Calculations on the etch step (*O)SiF3 + ClF3(g) → *OClF2 + SiF4(g) (ClF3 breaking the last Si-O back bond; once the site has reacted with 2 HF) on amorphous SiO2 slab carrying 4.1 F atoms per nm² of surface (at the Si that starts bonded to F at 1.56, F at 1.57, F at 1.57 and O at 1.60 Å, whose 1.60 Å bond breaks, 1.45 nm² cell) with HSE06-D3(BJ)//r2SCAN+rVV10 with a CCSD(T) cluster correction (remark: not checked against measurements; a better way to the gas may need less; one patch of a glass that a learned potential made; one site of one small amorphous model; the surface is metastable, as it has a lower form) yield a desorption energy of the gas-phase product of 0.37 eV.